Measurements on Ni (fcc, Fm-3m) at ambient pressure find a saturation moment per atom of 0.6 μB. At the LDA level, hcp Ni (P63/mmc) (at 4.5 GPa) shows a magnetic moment per atom of 0.6 μB/atom. According to TPSS, ordered MnS0.5Se0.5 (C222, #21) has a magnetic moment per atom of 0.0 μB/atom. At the PBEsol level, RbMnSb (P4/nmm, #129) ((001) biaxial strain, ε = +3%) shows a magnetic moment per atom of 0.0 μB/atom. According to PBE, VNbO4 (I-4m2, #119) (ferromagnetic configuration) has a magnetic moment per atom of 0.3 μB/atom. According to rev-vdW-DF2, MoVTe4 (P-6m2) (+0.75% biaxial strain in the (0001) plane) has a magnetic moment per atom of 0.1 μB/atom. According to PBE+U, KSrCoO3 (Cmce, #64) has a magnetic moment per atom of 0.0 μB/atom. According to PBEsol, FeCoGa2 (P4/mmm, #123) has a magnetic moment per atom of 0.1 μB/atom. At the LAK level, La2CoO4 (I4/mmm) (+2% biaxial strain in the (001) plane) shows a magnetic moment per atom of 0.4 μB/atom.